compound  space group  functional  remark  formation enthalpy [eV per atom]
Al5InN6  C2/m  SCAN  doubtful: it includes the strain energy of another functional's geometry  -1.14